Ca2Pd3Al [R-3m] was studied in r2SCAN, where its reflectance at a wavelength of 450 nm equals 44 %, its reflectance at a wavelength of 550 nm equals 65 %, its reflectance at a wavelength of 633 nm equals 69 % and its reflectance at a wavelength of 650 nm equals 70 %. Ba2RhAg2 [C2/m] was studied in r2SCAN, where its reflectance at a wavelength of 450 nm equals 49 %, its reflectance at a wavelength of 550 nm equals 47 %, its reflectance at a wavelength of 633 nm equals 46 % and its reflectance at a wavelength of 650 nm equals 46 %. Within r2SCAN, Pd2AuIn2 [P4/mbm] is found to have a reflectance at a wavelength of 450 nm of 57 %, a reflectance at a wavelength of 550 nm of 58 %, a reflectance at a wavelength of 633 nm of 59 % and a reflectance at a wavelength of 650 nm of 59 %. FeRhPtZn [F-43m] was studied in r2SCAN, where its reflectance at a wavelength of 450 nm equals 59 %, its reflectance at a wavelength of 550 nm equals 55 %, its reflectance at a wavelength of 633 nm equals 53 % and its reflectance at a wavelength of 650 nm equals 54 %. Within r2SCAN, Sr2Pt3Ge [R-3m] is found to have a reflectance at a wavelength of 450 nm of 51 %, a reflectance at a wavelength of 550 nm of 59 %, a reflectance at a wavelength of 633 nm of 65 % and a reflectance at a wavelength of 650 nm of 65 %. Within r2SCAN, SrLaNi2As2 [P-3m1] is found to have a reflectance at a wavelength of 450 nm of 31 %, a reflectance at a wavelength of 550 nm of 39 %, a reflectance at a wavelength of 633 nm of 47 % and a reflectance at a wavelength of 650 nm of 46 %. FeIr [I41/amd] was studied in r2SCAN, where its reflectance at a wavelength of 450 nm equals 67 %, its reflectance at a wavelength of 550 nm equals 69 %, its reflectance at a wavelength of 633 nm equals 67 % and its reflectance at a wavelength of 650 nm equals 68 %. Within r2SCAN, La2Zn17 [R-3m] is found to have a reflectance at a wavelength of 450 nm of 70 %, a reflectance at a wavelength of 550 nm of 68 %, a reflectance at a wavelength of 633 nm of 65 % and a reflectance at a wavelength of 650 nm of 64 %. Within r2SCAN, Mg2NiSn2 [I41/amd] is found to have a reflectance at a wavelength of 450 nm of 56 %, a reflectance at a wavelength of 550 nm of 57 %, a reflectance at a wavelength of 633 nm of 67 % and a reflectance at a wavelength of 650 nm of 69 %. LaYPd [P21/c] was studied in r2SCAN, where its reflectance at a wavelength of 450 nm equals 50 %, its reflectance at a wavelength of 550 nm equals 56 %, its reflectance at a wavelength of 633 nm equals 62 % and its reflectance at a wavelength of 650 nm equals 62 %. Within r2SCAN, YCuZn [P-62m] is found to have a reflectance at a wavelength of 450 nm of 55 %, a reflectance at a wavelength of 550 nm of 51 %, a reflectance at a wavelength of 633 nm of 47 % and a reflectance at a wavelength of 650 nm of 48 %. AgBiO(AsO4) [C2/c] was studied in r2SCAN, where its reflectance at a wavelength of 450 nm equals 12 %, its reflectance at a wavelength of 550 nm equals 11 %, its reflectance at a wavelength of 633 nm equals 14 % and its reflectance at a wavelength of 650 nm equals 16 %. ZrAl2Si [Cmcm] was studied in r2SCAN, where its reflectance at a wavelength of 450 nm equals 60 %, its reflectance at a wavelength of 550 nm equals 64 %, its reflectance at a wavelength of 633 nm equals 65 % and its reflectance at a wavelength of 650 nm equals 65 %. LaRh3P [I4mm] was studied in r2SCAN, where its reflectance at a wavelength of 450 nm equals 55 %, its reflectance at a wavelength of 550 nm equals 53 %, its reflectance at a wavelength of 633 nm equals 55 % and its reflectance at a wavelength of 650 nm equals 56 %. Within r2SCAN, Sr6Rh2Au [P-31m] is found to have a reflectance at a wavelength of 450 nm of 46 %, a reflectance at a wavelength of 550 nm of 50 %, a reflectance at a wavelength of 633 nm of 52 % and a reflectance at a wavelength of 650 nm of 52 %. VNi6Al [P4/mmm] was studied in r2SCAN, where its reflectance at a wavelength of 450 nm equals 66 %, its reflectance at a wavelength of 550 nm equals 70 %, its reflectance at a wavelength of 633 nm equals 69 % and its reflectance at a wavelength of 650 nm equals 71 %. La3Cu2In [P4/mmm] was studied in r2SCAN, where its reflectance at a wavelength of 450 nm equals 54 %, its reflectance at a wavelength of 550 nm equals 58 %, its reflectance at a wavelength of 633 nm equals 53 % and its reflectance at a wavelength of 650 nm equals 53 %. Ba3Pt2Au3 [Cmcm] was studied in r2SCAN, where its reflectance at a wavelength of 450 nm equals 39 %, its reflectance at a wavelength of 550 nm equals 38 %, its reflectance at a wavelength of 633 nm equals 39 % and its reflectance at a wavelength of 650 nm equals 40 %. Within r2SCAN, SrRh2GeAs [I4mm] is found to have a reflectance at a wavelength of 450 nm of 43 %, a reflectance at a wavelength of 550 nm of 46 %, a reflectance at a wavelength of 633 nm of 51 % and a reflectance at a wavelength of 650 nm of 51 %. Within r²SCAN+rVV10, Ta2NiSe6 [C2/m] is found to have a reflectance at a wavelength of 450 nm of 34 %, a reflectance at a wavelength of 550 nm of 36 %, a reflectance at a wavelength of 633 nm of 37 % and a reflectance at a wavelength of 650 nm of 36 %. Cu5Au4 [P-1] was studied in r2SCAN, where its reflectance at a wavelength of 450 nm equals 53 %, its reflectance at a wavelength of 550 nm equals 62 %, its reflectance at a wavelength of 633 nm equals 68 % and its reflectance at a wavelength of 650 nm equals 70 %. Within r2SCAN, TiNiAuAl [F-43m] is found to have a reflectance at a wavelength of 450 nm of 51 %, a reflectance at a wavelength of 550 nm of 43 %, a reflectance at a wavelength of 633 nm of 43 % and a reflectance at a wavelength of 650 nm of 42 %. Within r2SCAN, ordered Sr0.5Ca0.5PdIn2 [Amm2] is found to have a reflectance at a wavelength of 450 nm of 53 %, a reflectance at a wavelength of 550 nm of 52 %, a reflectance at a wavelength of 633 nm of 53 % and a reflectance at a wavelength of 650 nm of 54 %. BaAu2AlGe [P4/nmm] was studied in r2SCAN, where its reflectance at a wavelength of 450 nm equals 50 %, its reflectance at a wavelength of 550 nm equals 55 %, its reflectance at a wavelength of 633 nm equals 53 % and its reflectance at a wavelength of 650 nm equals 52 %.